First-principles data

Crystal & Case & Method & Remark & G(TS1) − ΣG(isolated reactants) at 25 °C (Si–O bond formation and 2 H transfers) [kJ/mol] \\
\hline
Si-C bond scission of Si(OH)₃-CH₂F by water in aqueous solution (cluster model of an as-made or plasma-exposed low-k film) & associative pathway in pure water, 3 extra explicit H2O & r²SCAN-D4/SMD//B3LYP-D4 & this method missed its lab check; in ωB97M-V/SMD it lies below a neighboring minimum, so is no barrier from that side & 66.3 \\